DFT results

Formula, Case, Theory, Remark, Result
a free-standing (100) film of 6 cation layers cut from antipolar orthorhombic (Pbca) ZrO2, "indexed on a 10.1 × 5.3 × 5.1 Å cell, with 1 H2O taken up on each face per 27 Å² cell", HSE06 on r2SCAN+rVV10 geometries, the same calculation in r2SCAN+rVV10 missed its lab check, "E_surf (mean of both faces, relative to the crystal and free H2O at 0 K) 0.76 J/m²; total-energy change on adsorption per H₂O added to the pristine slab (negative if stabilizing) -1.659 eV"
Pca2_1 Hf₀.₅Zr₀.₅O₂ (111) slab in vacuum (5 cation layers), "polar axis c, Hf and Zr in alternate planes, with 1 H2O taken up on each face and 1 × (H⁺ taken off on the positive face and H⁺ added on the negative face) per 45 Å² cell", r2SCAN+rVV10, not checked against measurements, "E_surf (mean of both faces, relative to the crystal and free H2O at 0 K) 0.96 J/m²; relative energy (references: bulk monoclinic P21/c and free H₂O, 0 K) 311.4 meV per cation; ΔE_bulk of the parent phase relative to the m-phase (P21/c) 38.7 meV per cation; H₂O adsorption energy per cell relative to the bare film (negative = favorable) -3.965 eV"